Calculated properties

According to optB86b-vdW, Pd2VCd (P4/mmm) (same cell size and shape as MgVPd2) has a density of states N(E) averaged over approximately EF ± 0.2 eV of 0.772 states/eV per atom and an average Fermi velocity of 3.770 10⁵ m/s.
At the SCAN level, W2Ta2CN3 (Pmm2) shows a density of states N(E) averaged over approximately EF ± 0.2 eV of 0.307 states/eV per atom.
According to AM05, Ti5Si (R32) has a density of states N(E) averaged over approximately EF ± 0.2 eV of 0.946 states/eV per atom.
At the WC level, Ta2AlC MAX phase (P63/mmc) shows a density of states N(E) averaged over approximately EF ± 0.2 eV of 0.340 states/eV per atom.
At the LAK level, PtAl3Mo4 (Fmm2) shows a density of states N(E) averaged over approximately EF ± 0.2 eV of 0.470 states/eV per atom.
According to PBEsol+SOC, SnIrCoMn (Pmmm) has a density of states N(E) averaged over approximately EF ± 0.2 eV of 0.694 states/eV per atom, a largest local magnetic moment (spin contribution) of 3.363 μB and a magnitude of the largest atomic orbital magnetic moment of 0.054 μB.
According to HSE06, AlTi2N (P6_3/mmc) has a density of states N(E) averaged over approximately EF ± 0.2 eV of 0.364 states/eV per atom.
According to r2SCAN, IrY2Si (Amm2) has a density of states N(E) averaged over approximately EF ± 0.2 eV of 0.629 states/eV per atom and an average Fermi velocity of 3.339 10⁵ m/s.
At the LDA level, GaIrRuTi (F-43m) shows a density of states N(E) averaged over approximately EF ± 0.2 eV of 0.111 states/eV per atom, a VRH shear modulus G of 129.1 GPa, an aggregate Young's modulus Y (VRH) of 333.8 GPa, an elastic stiffness c11 of 430.1 GPa, an elastic stiffness c12 of 188.2 GPa and an elastic stiffness c44 of 134.8 GPa.
According to BEEF-vdW, Pd3Sr2 (Immm) has a density of states N(E) averaged over approximately EF ± 0.2 eV of 0.377 states/eV per atom.
At the LDA level, AgYAs (P-6m2) shows a density of states N(E) averaged over approximately EF ± 0.2 eV of 0.539 states/eV per atom and an average Fermi velocity of 4.555 10⁵ m/s.
At the vdW-DF2 level, AuYSi (P6_3mc) shows a density of states N(E) averaged over approximately EF ± 0.2 eV of 0.431 states/eV per atom.
At the HISS level, Ga6LaSi (P4/mmm) (same cell size and shape as LaGa6Al) (remark: doubtful) shows a density of states N(E) averaged over approximately EF ± 0.2 eV of 0.291 states/eV per atom.
According to PBEsol, Y3N2 (P-3m1) has a density of states N(E) averaged over approximately EF ± 0.2 eV of 0.378 states/eV per atom, a direction-averaged Drude plasma frequency of 3.297 eV, a basal-plane Drude plasma energy ħω_p of 3.907 eV, a Drude plasma energy ħω_p along the c axis of 1.447 eV, a ⟨ρλ⟩ (orientational average) of 23.05 10⁻¹⁶ Ω m² and a ρ0λ within the basal plane of 16.40 10⁻¹⁶ Ω m².
According to r2SCAN-L, Cu4NbZn (F-43m) (same cell size and shape as MgNbCu4) has a density of states N(E) averaged over approximately EF ± 0.2 eV of 0.879 states/eV per atom.
At the optB88-vdW level, CuRuHf2 (Fm-3m) (uniaxial ε_[110] = +1.6%, ε⊥ = 0) shows a density of states N(E) averaged over approximately EF ± 0.2 eV of 0.771 states/eV per atom and an average Fermi velocity of 3.678 10⁵ m/s.
At the HISS level, ZnPd2Zr (I4/mmm) shows a density of states N(E) averaged over approximately EF ± 0.2 eV of 0.299 states/eV per atom and an average Fermi velocity of 2.910 10⁵ m/s.
At the BLYP level, PtIrLa (Imma) shows a density of states N(E) averaged over approximately EF ± 0.2 eV of 0.675 states/eV per atom.
According to r2SCAN, Ti2SrC2 (I4/mmm) (same cell size and shape as SrMn2C2) has a density of states N(E) averaged over approximately EF ± 0.2 eV of 0.482 states/eV per atom.
According to HSE06, WMoN2 (P3m1) has a density of states N(E) averaged over approximately EF ± 0.2 eV of 0.417 states/eV per atom, an average Fermi velocity of 4.087 10⁵ m/s, a VRH shear modulus G of 85.30 GPa, an aggregate Young's modulus Y (VRH) of 234.3 GPa, an elastic stiffness c11 of 392.7 GPa and an elastic stiffness c12 of 190.7 GPa.
According to MS1, Al2Co3Ti (P4/mmm) has a density of states N(E) averaged over approximately EF ± 0.2 eV of 0.410 states/eV per atom, a degree of spin polarisation around EF of 63.27 % and a largest local magnetic moment (spin contribution) of 0.758 μB.
At the PBEsol level, Pd5Ag3 (Cmmm) shows a density of states N(E) averaged over approximately EF ± 0.2 eV of 0.832 states/eV per atom.
According to r2SCAN+D3(BJ), ZrYP2 (P4/mmm) has a density of states N(E) averaged over approximately EF ± 0.2 eV of 0.323 states/eV per atom, an average Fermi velocity of 7.545 10⁵ m/s, a direction-averaged Drude plasma frequency of 5.225 eV, a basal-plane Drude plasma energy ħω_p of 5.105 eV, a Drude plasma energy ħω_p along the c axis of 5.456 eV and a ⟨ρλ⟩ (orientational average) of 14.76 10⁻¹⁶ Ω m².
At the MS1 level, Rh4VTa3 (I4/mmm) shows a density of states N(E) averaged over approximately EF ± 0.2 eV of 0.830 states/eV per atom.
According to r2SCAN, GaAuTiSc (P4mm) has a density of states N(E) averaged over approximately EF ± 0.2 eV of 0.835 states/eV per atom, an average Fermi velocity of 3.052 10⁵ m/s, a direction-averaged Drude plasma frequency of 3.865 eV, a basal-plane Drude plasma energy ħω_p of 4.144 eV, a Drude plasma energy ħω_p along the c axis of 3.238 eV and a ⟨ρλ⟩ (orientational average) of 12.24 10⁻¹⁶ Ω m².
According to TM, Cr3Si-type SnMo3 (+1.6% biaxial strain parallel to (110)) has a density of states N(E) averaged over approximately EF ± 0.2 eV of 0.608 states/eV per atom, an E_strain of 9.903 meV atom⁻¹ and a mean in-plane stress (negative in compression) of 6.121 GPa.
At the r2SCAN level, TaMo2CrO6 (R3) (remark: doubtful) shows a density of states N(E) averaged over approximately EF ± 0.2 eV of 0.226 states/eV per atom, a degree of spin polarisation around EF of -98.18 % and a largest local magnetic moment (spin contribution) of 2.353 μB.
At the HSE06 level, Pd7Sb (Fm-3m) shows a density of states N(E) averaged over approximately EF ± 0.2 eV of 0.750 states/eV per atom, a VRH shear modulus G of 29.28 GPa, an aggregate Young's modulus Y (VRH) of 83.10 GPa, an elastic stiffness c11 of 184.6 GPa, an elastic stiffness c12 of 164.8 GPa and an elastic stiffness c44 of 58.07 GPa.
At the LDA level, Mo2VTiO6 (R3) (+1.2% biaxial strain parallel to (0001)) (remark: doubtful) shows a density of states N(E) averaged over approximately EF ± 0.2 eV of 0.634 states/eV per atom, a degree of spin polarisation around EF of -29.73 % and a largest local magnetic moment (spin contribution) of 1.083 μB.
At the AM05 level, InNi2Ta (Fm-3m) shows a density of states N(E) averaged over approximately EF ± 0.2 eV of 0.591 states/eV per atom and an average Fermi velocity of 3.616 10⁵ m/s.
According to PBEsol, Pd3PtW2 (Pmm2) has a density of states N(E) averaged over approximately EF ± 0.2 eV of 0.551 states/eV per atom, a VRH shear modulus G of 131.1 GPa, an aggregate Young's modulus Y (VRH) of 340.9 GPa, a νH of 0.300, a polycrystalline P-wave velocity of 5.255 km s⁻¹ and a transverse wave speed cT in a polycrystalline solid of 2.809 km s⁻¹.
According to r2SCAN-L, CuNiSrSi (R3m) (same cell size and shape as SrNiCuGa) has a density of states N(E) averaged over approximately EF ± 0.2 eV of 0.515 states/eV per atom and an average Fermi velocity of 4.994 10⁵ m/s.